Computed values

aminated m-HfO2(001) with 3.8 bridging NH2/nm² and 3.8 bridging OH/nm², F atom (bonded to Si, and to Hf of the surface) of intact adsorbed SiF4, surface coverage 0.95 nm⁻²; PBEsol ΔSCF on r2SCAN+rVV10 geometries (remark: not checked against measurements; the surface is metastable, as it has a lower form); F 1s binding energy shift relative to F bonded to Si in gas-phase SiF4 -4.60 eV